optB88-vdW on rev-vdW-DF2 geometries run on pristine (110) face of RuO2, ordered monolayer of the carboxylic acid C7H6O2 (R-COOH → RCOO* + H*, R = phenyl, H* on a surface anion), 3.4 molecules/nm², 2 per cell (remark: this kind of calculation missed its lab check; r2SCAN+rVV10's magnetism here may be an artefact; such changes were mostly too negative; noisy by about 0.05 eV; without spin, though the layer may be magnetic) finished: change in work function after coating (Δφ) = -1.09 eV
DFT (PBEsol) run on (101) surface of α-cristobalite SiO2 with 4.9 Q³ silanols/nm², band of the rock of CH3 bonded to C (mixed with the skeletal bend at N bonded to two C and Hf; the 7th highest in wavenumber of 7 such; one mode per cell) at the reacting site after the step O-H* + Hf(NEt2)4 → O-Hf(NEt2)3* + HNEt2, in-plane cell area of 1.6 nm² (remark: not checked against measurements; the product may have lower forms; less sure, as it couples to atoms that were held) finished: IR band intensity per simulation cell (electric field along the surface normal) = 0.1 km/mol
ωB97M-V/SMD//B3LYP-D4 run on the aqueous cleavage of the Si-O bond of Si(OSiH3)F2-OSiH3 (a cluster model of SiO2) by H3PO4, 1 further explicit water, etchant at 1 mol/L, associative path (remark: this method missed its lab check) finished: Gibbs free energy of activation ΔG‡ at 25 °C for the greatest climb from the reactants or any previously reached minimum = 55.6 kJ mol⁻¹, log10 k (Eyring, per bond, k in s⁻¹, 25 °C, 1 M etchant) = 3.1, log10 of the bimolecular Eyring rate constant per bond (L mol⁻¹ s⁻¹, 25 °C, dilute limit) = 3.1
LDA on PBEsol geometries run on iridium in Fm-3m, random substitution of iridium by germanium, 5.8 for every 100 atomic sites of the perfect crystal finished: density of states at the Fermi level = 0.89 states/(eV atom)
G0W0@ωB97X-D3(BJ)//ωB97X-D3(BJ) run on gaseous SiH2(OiPr), name: dihydrido(isopropoxo)silicon (remark: not checked against measurements) finished: binding energy of occupied level 19, counted from the highest, with levels of like energy grouped = 22.7 eV, binding energy of occupied level 20, counted from the highest, with levels of like energy grouped = 24.9 eV, binding energy of occupied level 21, counted from the highest, with levels of like energy grouped = 31.2 eV
HSE06 hybrid DFT run on anatase (titania), substitutional Cu impurity at the Ti site, N↑ − N↓ equivalent to 3 μB at q = 0 and 2 μB at q = -1 (remark: the same atoms are lower as another defect) finished: ΔQ (0/-1) = 2.45 amu^½ Å, largest atomic displacement between the 0 and -1 charge states = 0.20 Å
HSE06 hybrid DFT run on wurtzite BeO in P63mc, interstitial Ar (remark: the guest may have taken a host atom's site) finished: minimum Ar–Be interatomic distance in charge state +2 = 2.16 Å
PBE0-D3(BJ)//ωB97X-D3(BJ) run on removal of CO from gaseous Cr(CO)5(OH2) to leave Cr(CO)4(OH2) (remark: not checked against measurements) finished: BDE at 0 K = 1.50 eV
r2SCAN+rVV10 run on ordered Mg0.75Cd0.25Te in P-43m, substitutional Ir impurity at the Cd site, ordered alloy (remark: the spin is unsure) finished: Ir local moment for q = 0 (PAW sphere) = 1.69 μB, Ir local moment for q = -1 (PAW sphere) = 1.23 μB
r2SCAN molecular dynamics run on bare Au(100), recoil ejection of Au from the surface, kick along the outward normal to the Au atom, which has 8 Au-Au bonds to the surface and is outermost, 1.35 nm² cell at 0 K, one trajectory after a recoil of 4.465 eV finished: E_kin,⊥ of the Au atom at 262.35 fs = 0.49 eV, E_kin,⊥ of the Au atom at 346.35 fs = 0.30 eV
r2SCAN on r2SCAN+rVV10 geometries run on Ru(0001) surface with a 1/4 ML p(2×2) oxygen adlayer in hcp hollow sites, C atom (bonded to 2 H, C and Zn; C-C 1.52 Å, C-Zn 1.95 Å) of intact adsorbed ZnEt2, surface coverage 0.57 nm⁻² (remark: at best metastable, as a reacted form is lower) finished: ground-state QTAIM charge of C = -0.30 e, Bader charge on C in the core-hole state, including the charge of the hole = -1.14 e, ΔN_Bader of the adsorbate (core-hole state minus ground state, overestimates charge transfer) = 0.38
PBE0-D3(BJ) on r2SCAN+rVV10 geometries run on Si40C44H60 model of a-SiC:H at 42 at% H, reaction Si-C + HBr → Si-Br + H-C of one molecule with one Si-C bond, at one 1.88 Å bond picked as typical, with the attacked Si bonded to 3 C and 1 Si, and the leaving C to 2 H and 2 Si at angles of 101°, 113° and 116° to the bond (remark: the glass is a bond-switching model) finished: computed E_g(Γ) before the molecule arrives = 4.57 eV, computed Γ-point electronic gap of the cell in the initial state (molecule in place, not yet reacted) = 4.48 eV, computed cell bandgap at the Γ point after the reaction = 4.54 eV
ωB97M-V//r2SCAN+rVV10 run on β-ZrF4 (100) facet, reaction Zr* + 4 F* + 4 H2O(g) → Zr vacancy + Zr(OH)4(g) + 4 HF(g) at a top Zr atom (originally bonded to 6 F), surface area of 1.54 nm² per cell (remark: r2SCAN+rVV10 missed its lab check on which materials etch) finished: overall reaction energy per atom removed = 5.72 eV
DD-r2SCAN run on monoclinic HfO2 in P21/c, vacancy of O next to a vacancy of O, on the O site with 4 Hf neighbours at a mean 2.20 Å and the O site with 3 Hf neighbours at a mean 2.08 Å, net spin 1 μB at charge +1 and 0 μB at charge 0 (remark: the host also self-traps holes; such values missed their lab check) finished: vertical transition energy for radiative hole capture, initial charge state 0 = 3.87 eV, vertical optical ionization energy, hole to the valence band, initial charge state +1 = 5.45 eV
r2SCAN+rVV10 run on hydroxylated α-Al2O3(0001) (15.3 bridging OH/nm²), loss peak (mostly the O-H stretch of weakly hydrogen-bonded OH bonded to two Al and Hf) in the infrared difference spectrum (after less before, reacting groups only, field normal to the surface, 20 cm-1 line width) of the step O-H* + (O)2HfCl2* → (O)3HfCl* + HCl (earlier: HfCl4 binds at O-H and loses Cl as HCl, then the grafted group loses Cl as HCl to another O-H), in-plane cell area of 1.4 nm² (remark: such values missed their lab check in r2SCAN+rVV10; the product may have lower forms) finished: harmonic vibrational frequency = 3657 cm^-1
transition-state theory with Eckart tunneling on ωB97M-V//ωB97X-D3(BJ) run on gas-phase abstraction Rh(C2H4)2(acac) + NH2 → Rh(CH3C(O)CHC(CH2)O)(C2H4)2 + NH3, acac: acetylacetonate (remark: not checked against measurements) finished: log10 of the fraction of collisions leading to reaction at 100 °C (high-pressure limit) = -7.2, log10 of the fraction of collisions leading to reaction at 200 °C (high-pressure limit) = -6.6, log10 of the fraction of collisions leading to reaction at 300 °C (high-pressure limit) = -6.2, log10 of the fraction of collisions leading to reaction at 400 °C (high-pressure limit) = -5.9
r2SCAN meta-GGA run on Pt at the bcc Mo Σ17 (530)[001] symmetric tilt grain boundary, most stable solute configuration, Γ = 1/0.87 atoms/nm² finished: r_min(Pt–Mo) measured from the solute = 2.54 Å, Bader charge of solute Pt = -1.40 e, Voronoi cell volume of the Pt solute = 16.4 Å^3
rev-vdW-DF2 run on the reaction SiH3CH3* → CH3* + SiH3* on Si-terminated TaSi2(10-12) precovered with 15.7 F per nm², 1.53 nm² cell (remark: this method missed its lab check on clean surfaces' barriers; the layer has a lower arrangement that the search missed; the barrier may be too high, as the path starts above the reactants' lowest state; the surface itself rearranges; counts from the reactant's rearranged layer; the top may be too high, as its layer is in a higher form than the reactant's; the search may have missed a lower arrangement of the layer; may include a further rebuilding of the surface; the clean surface's value is doubtful) finished: change in transition-state energy from the clean surface, with both energies relative to the gas = 0.96 eV
r2SCAN meta-GGA run on a-GaZnO (Ga:Zn = 5:1), O atom (bonded to 1 Ga and 2 Zn; 3.83 Å from the defect) at an O vacancy with two H 2.7 and 4.2 Å away (charge +2; as one H on metal and a hydroxyl; the missing O was bonded to 3 Ga; the metals nearest to the vacant site are Ga at 2.0 Å, Ga at 2.1 Å, Ga at 2.4 Å, Ga at 2.8 Å and Ga at 3.4 Å) (remark: not checked against measurements; a learned potential made the glass; without the cell's charged background, about 0.2 eV higher per unit of positive charge; with the core hole its sign may differ) finished: O 1s binding energy shift without final-state effects, relative to the O average in the defect-free film = -0.55 eV, initial-state ΔBE(O 1s) vs. the same atom without the defect = -0.13 eV
harmonic transition-state theory on optB88-vdW//rev-vdW-DF2 run on reaction Ti(CH3)2Cp2* → Ti(CH2)(CH3)Cp2* + H* on Si-terminated C54-TiSi2(111) precovered with 2.8 (Cp) per nm², in-plane cell area 1.82 nm² (remark: the same calculation in rev-vdW-DF2 missed its lab check on clean surfaces' barriers; the layer rearranges into a higher form than its reference, and a lower one may exist; any barrier to entering the layer is left out; may be too fast, as any rise to the separated fragments isn't counted) finished: log10 of the reactive sticking coefficient at 300 °C, neglecting site blocking by the layer = -6.5
r2SCAN with semicore states run on amorphous In-Ga-Zn oxide (In:Ga:Zn = 2:1:2), O atom (bonded to 2 In, 1 Ga and 1 Zn at 1.97 to 2.40 Å), defect-free, quenched sample 5 (remark: such values missed their lab check; a learned potential made the glass) finished: NQCC C_Q for ¹⁷O = 2.47 MHz
r2SCAN meta-GGA run on Sn on Ga's site with added H near the interface of amorphous SiO2 on β-Ga2O3(-201), β-Ga2O3, d = 2.6 Å from interface 1 (remark: one site in one model; includes a wider rearrangement of the stack; the same calculation in HSE06 missed its lab check) finished: ε(+2/0) − E_VBM(β-Ga2O3) = 2.76 eV
optB88-vdW//rev-vdW-DF2 run on AlClI2 adsorbate on NiAl(100), Al-terminated (remark: the same calculation in rev-vdW-DF2 missed its lab check; some starts fell apart, so it may be short-lived) finished: adsorption energy, with more negative values meaning stronger binding = -3.11 eV, E_form using solid Al and HCl, HI and H2 gases as references = -6.16 eV
collision-limit rate theory on PW6B95-D3(BJ)//ωB97X-D3(BJ) run on gas-phase proton-transfer reaction Ta(NH2)3F2 + NH3 → Ta(NH2)4F + HF (remark: the same calculation in ωB97M-V missed its lab check on rates; no saddle was found, and the real rate may be far lower) finished: upper bound on log10(k_∞/cm³ molecule⁻¹ s⁻¹) at 100 °C = -24.3, upper bound on log10(k_∞/cm³ molecule⁻¹ s⁻¹) at 200 °C = -21.1, upper bound on log10(k_∞/cm³ molecule⁻¹ s⁻¹) at 300 °C = -19.0, upper bound on log10(k_∞/cm³ molecule⁻¹ s⁻¹) at 400 °C = -17.5